{"formula": "ordered Zr0.5Ti0.5I2", "sg": "Cm, No. 8", "case": "isolated sheet, 2-layer slab", "xc": "TM", "remark": "doubtful", "electron affinity [eV]": 3.86}
{"formula": "Cd4ZnS5", "sg": "Imm2", "case": "(100) surface, 4.0 Å film", "xc": "PBEsol", "electron affinity [eV]": 3.79}
{"formula": "(110)-oriented ORa surface", "sg": "Fm-3m, No. 225", "case": "22.1 Å thick layer", "xc": "N12-SX", "remark": "doubtful: the result may have an error that comes from the set-up or the analysis", "electron affinity [eV]": 1.21}
{"formula": "(110)-oriented Ba2Se8Ti3 surface", "sg": "C2/m, No. 12", "case": "13.2 Å thick layer", "xc": "PBEsol", "electron affinity [eV]": 3.75}
{"formula": "(11-20)-oriented ordered Rb2Se0.5Te0.5 surface", "sg": "R-3m, No. 166", "case": "8.7 Å thick layer", "xc": "TM", "electron affinity [eV]": 1.95}
{"formula": "(010)-oriented MgSe2TeZn2 surface", "sg": "Cm, No. 8", "case": "6.2 Å thick layer", "xc": "MS0", "electron affinity [eV]": 3.22}
{"formula": "Pt2SSe5V", "sg": "Cm, No. 8", "case": "isolated sheet, 2-layer slab", "xc": "LDA", "remark": "doubtful", "electron affinity [eV]": 5.09}
{"formula": "(10-10)-oriented Cd6SSe5 surface", "sg": "P31m, No. 157", "case": "19.2 Å thick layer", "xc": "HSE06", "electron affinity [eV]": 4.34}
{"formula": "(110)-oriented KNaO2Zn surface", "sg": "C2/c, No. 15", "case": "9.7 Å thick layer", "xc": "r2SCAN", "electron affinity [eV]": 1.09}
{"formula": "Bi2S2Se", "sg": "R-3m, No. 166", "case": "isolated sheet, 1 layer thick", "xc": "r²SCAN+D3(BJ)", "electron affinity [eV]": 5.17}
{"formula": "(001)-oriented ScSe2 surface", "sg": "C2/m, No. 12", "case": "10.4 Å thick layer", "xc": "r²SCAN+rVV10", "electron affinity [eV]": 4.16}
{"formula": "Sn6S2SeTe3", "sg": "C2/m", "case": "(010) surface, 12.9 Å film", "xc": "PBEsol", "electron affinity [eV]": 4.01}
{"formula": "(100)-oriented ordered Cd0.6Zn0.4S surface", "sg": "Imm2, No. 44", "case": "5.9 Å thick layer", "xc": "r2SCAN", "electron affinity [eV]": 3.78}
{"formula": "(100)-oriented Cl3RbSn surface", "sg": "P21/m, No. 11", "case": "5.5 Å thick layer", "xc": "r²SCAN+D3(BJ)-ATM", "electron affinity [eV]": 2.87}
{"formula": "(100)-oriented GeLi2S4Sr surface", "sg": "I-42m, No. 121", "case": "13.0 Å thick layer", "xc": "SOGGA", "electron affinity [eV]": 4.07}
{"formula": "(110)-oriented ordered Cd0.5Zn0.5Te surface", "sg": "Pmc21, No. 26", "case": "3.8 Å thick layer", "xc": "PBEsol", "electron affinity [eV]": 3.43}